tetragonal (P42/nmc) Hf0.5Zr0.5O2 with Sc on 6.25% of the cation sites and compensating vacancies on 1.56% of the O sites, clamped to the polar phase's (111) plane at +2% biaxial strain, in its own lowest orientation, one quasi-random Hf15Zr15Sc2O63 cell | HSE06 on r2SCAN+rVV10 geometries (remark: not checked against measurements; the tetragonal cell is distorted, and is tetragonal only on average) | calculated band gap (counting any defect levels) 5.63 eV
reaction C2H6* → 2 CH3* on Si/Ti-terminated C54-TiSi2(131) (axes a < b < c) | rev-vdW-DF2 (remark: not checked against measurements) | reaction energy (each species adsorbed separately) 0.13 eV
gas-phase ion-pair formation e⁻ + Mo(cod)(CO)2 → Mo(CO)2⁻ + cod⁺ + e⁻, cod: 1,5-cyclooctadiene | B2GP-PLYP-D3(BJ)//ωB97X-D3(BJ) (remark: not checked against measurements) | thermochemical threshold energy at 0 K 10.48 eV
abstraction SiHCl3(g) + O(g) → SiCl3(g) + OH(g) | PW6B95-D3(BJ)//ωB97X-D3(BJ) | reaction enthalpy at 298 K -50.0 kJ/mol
Si(100)-(2×1), with one Cl on each dimer atom, C atom (in C8H24N4Zr; bonded to 3 H and N; one of 8 alike) of reacted Zr(NMe2)4 (split into C6H18ClN3Zr (with Cl from the slab, with no bond to the surface) and C2H6N (on Si)), coverage 0.85 per nm² | HSE06 ΔSCF on r2SCAN+rVV10 geometries (remark: its lab check passed, but had no case like this; other products may be lower) | core-level C 1s binding energy (from the vacuum level of the adsorbate-free surface, calibrated to one measured line) 291.01 eV
O3 on the bare Y2O3(111) surface, bixbyite structure, not dissociated, surface concentration 0.52E14 cm-2 | r2SCAN+rVV10 (remark: the gap nearly closes, so it's sensitive to the cell and method) | deformation energy of the surface 1.28 eV | deformation energy of the adsorbate 0.45 eV | interaction energy of the deformed adsorbate and surface -3.69 eV | nonlocal dispersion term of the adsorption energy -0.19 eV | zero-point energy change on adsorption 0.02 eV | highest harmonic wavenumber of the adsorbate 1139 cm-1
unsupported 2-cation-layer Hf0.5Zr0.5O2 (110) slab cleaved from the tetragonal P42/nmc phase, indexed with a = 3.6 Å, b = 3.6 Å, c = 5.2 Å, alternating Hf/Zr layers, coverage of 2 H2O per 26 Å² surface cell on each side | r2SCAN+rVV10 (remark: not checked against measurements) | spacing between cation layers 1 and 2 (counted from the surface, mean of both faces) 2.551 Å
gas-phase dissociation YCl2(OMe)⁺ → YCl2⁺ + OCH3 | ωB97M-V//ωB97X-D3(BJ) (remark: not checked against measurements) | dissociation energy at 0 K 1.86 eV
hexagonal germanium dioxide, fluorine interstitial (F_i), at the chemical-potential limit giving the lowest formation energy, Δμ(F) = -2.43 eV (elemental reference) | r2SCAN with HSE06 band edges (remark: a lower state may be missing; the guest may have taken a host atom's site; not checked against measurements) | formation energy with Fermi level at valence band top (charge +2) -0.18 eV
clean (0001) surface of cobalt, tricarbonyl(trimethylenemethane)ruthenium adsorbed on a full inhibitor layer of 3-hexyne (bound by hexyne → C6H9* + ½ H2; 3.4 per nm²), less one molecule per cell,, 1.47 nm² slab cell, gas phase at 10 Pa | transition-state theory on optB88-vdW//r2SCAN+rVV10 (remark: not checked against measurements; the reference layer relaxed to a lower form; with estimated vibrations) | log10 of the equilibrium fractional coverage by the intact molecule, ignoring reactions (250 °C) -5.9
gas-phase EI fragmentation RuCl3Br + e⁻ → [RuCl3]⁺ + Br + 2e⁻ | PBE0-D3(BJ)//ωB97X-D3(BJ) (remark: not checked against measurements; a ground state's spin is unsure) | thermochemical threshold energy at 0 K 11.47 eV
pristine α-Al2O3(1-102), etch step HCl(g) → Cl (on 1 Al) + H (on 1 O) (HCl splitting its H-Cl bond, starting over Al and O), 1.22 nm² surface cell | ωB97M-V//r2SCAN+rVV10 (remark: not checked against measurements) | adsorption energy before reaction (negative if bound) -0.56 eV | reaction energy (from the separated reactants to the product) -2.02 eV
CoSi2(111) (bare, Si-Co-Si termination), Ga atom (in C4H10Ga; bonded to 2 C, and to Co and Si of the surface) of reacted GaEt3 (split into C4H10Ga (on Co and Si) and C2H5 (on Si)), surface coverage 0.91 nm⁻² | RPBE ΔSCF on r2SCAN+rVV10 geometries (remark: its lab check passed, but had no case like this; its calibration, in a metal, may not carry over; other products may be lower) | core-level Ga 2p3/2 binding energy (from the Fermi level, calibrated to one measured line) 1115.86 eV
titanium carbide (TiC) (space group Fm-3m, No. 225), substitutional manganese impurity at the titanium site (Mn_Ti) | r2SCAN | Bader charge of Mn 1.30 e | magnetic moment of Mn 2.56 μB | relaxation volume -2.6 Å³ | shortest Mn-C distance 2.13 Å
gas-phase reaction TiCl3(NEt2) → TiHCl3 + EtN=CHMe | ωB97M(2)//PBE0-D3(BJ) (remark: not checked against measurements; the saddle lies below the separated products) | activation enthalpy at 298 K (one step) 201.5 kJ/mol
Al-terminated θ-CuAl2(110) / 2 atomic planes of rock-salt TiN(001) / Al-terminated θ-CuAl2(110) junction, stack listed bottom to top, 5:12:5 surface unit cells, maximum strain 2.8%, twist between close-packed rows of successive crystals 16° then 16° | r2SCAN (remark: an idealized interface) | interlayer spacing (between the lower CuAl2 and the TiN) 2.18 Å | shortest Al-N distance (between the lower CuAl2 and the TiN) 1.87 Å | shortest Al-Ti distance (between the lower CuAl2 and the TiN) 2.75 Å | shortest Cu-N distance (between the lower CuAl2 and the TiN) 2.00 Å | shortest Cu-Ti distance (between the lower CuAl2 and the TiN) 2.70 Å
Y-doped layered hexagonal Ga0.75Sc0.25N (16.7% of cation sites, layers held flat), 0 GPa, Ga28Sc12Y8N48 quasirandom supercell, single configuration | HSE06 on r2SCAN+rVV10 geometries (remark: not checked against measurements) | highest filled level relative to the wurtzite phase's (aligned at the anions) 0.82 eV | lowest empty level relative to the wurtzite phase's (aligned at the anions) -0.13 eV
wurtzite BeO (space group P63mc), Sb on Be's site | r2SCAN with HSE06 band edges (remark: such peaks were too low in GaN) | emission peak if radiative (hole capture at charge 0) 4.64 eV
amorphous GaZnO_x (Ga/Zn = 5/1), O atom (bonded to 3 Ga; to 4 Ga without the defect; 2.88 Å from the defect) at an O vacancy holding one H (charge -1; as H on metal; the missing O was bonded to 2 Ga and 2 Zn; nearest metals Ga at 1.4 Å, Ga at 1.7 Å, Ga at 2.1 Å, Ga at 3.0 Å and Ga at 3.6 Å) | r2SCAN (remark: not checked against measurements; a learned potential made the glass; metals trap two of the electrons, and in HSE06 such forms are almost never as stable as charge +1; without the cell's charged background, about 0.2 eV higher per unit of positive charge; with the core hole its sign may differ) | initial-state O 1s binding-energy shift (relative to its element's mean in the defect-free film) -0.29 eV | initial-state O 1s binding-energy shift (relative to the same atom without the defect) -0.11 eV
a free-standing (001) film of 6 cation layers cut from tetragonal (P42/nmc) HfO2, indexed on a 3.6 × 3.6 × 5.2 Å cell, 2×1 cell, bare | r2SCAN+rVV10 (remark: this method missed its lab check; it may have no barrier to the lower form; only metastable) | change from the bulk in the spacing between cation layers 1 and 2 (counted from the surface, mean of both faces) 3.2 % | change from the bulk in the spacing between cation layers 2 and 3 (counted from the surface, mean of both faces) 0.8 % | change from the bulk in the spacing between cation layers 3 and 4 (counted from the surface, mean of both faces) 0.7 %
HF adsorbed on the hydroxylated anatase TiO2 (001) surface (4.7 terminal OH nm⁻²), coverage 0.78 per nm², reacted: split into F (on Ti) and H (on O), 1 F-H bond opened | rev-vdW-DF2//r2SCAN+rVV10 (remark: not checked against measurements; the real surface's reconstruction is left out; other products may be lower) | reactive adsorption energy from the gas (negative if exothermic) -0.93 eV
oxygen vacancy near the a-HfO2/a-InGaZn4O7 interface, site in the amorphous HfO2 film, 5.5 Å off interface 2, CN = 4 (Hf) | HSE06 (remark: one site in one model) | net spin moment (charge state +2) 0.00 μB | shortest distance across the vacancy, Hf-Hf (charge state +2) 3.56 Å
wurtzite GaN (space group P63mc), Rh on Ga's site, in its lowest form at each charge | HSE06 (remark: not checked against measurements) | relaxation volume (charge -1, Fermi level at the valence band top) 6.2 Å³ | relaxation volume (charge -1, Fermi level at the conduction band bottom) 0.1 Å³ | slope of the formation energy with tensile biaxial strain in the (001) plane (charge -1, Fermi level at the valence band top) -90 meV/% | slope of the formation energy with tensile strain under uniaxial stress along [100] (charge -1, Fermi level at the valence band top) -31 meV/%
polar orthorhombic HfO2 with Si substituting for 6.25% of the cations, Hf30Si2O64 SQS (one configuration), (001) film strained biaxially by +1%, collective polarization reversal with role reversal of polar and spacer layers | r2SCAN+rVV10 (remark: the polar phase is strongly distorted) | volume per cation site (at the transition state) 33.63 Å³ | calculated band gap (at the transition state) 5.10 eV